DFT results

When strontium at the zirconium position in baddeleyite (ZrO2) (charge -1, spin 1/2, about C1 symmetry, nucleus: Zr with 7 O at 2.05 to 2.26 Å, 6.83 Å from the atom with the most spin) is calculated with HSE06 (remark: this charge is never the stable one; the isotropic part is numerically unsure by about 3 MHz; the isotropic part lacks core polarization), the ⁹¹Zr principal hyperfine coupling constant of smallest magnitude is -1.32 MHz, the ⁹¹Zr hyperfine interaction tensor eigenvalue of second-largest magnitude is -1.39 MHz and the ⁹¹Zr hyperfine interaction tensor eigenvalue of greatest magnitude is -2.09 MHz.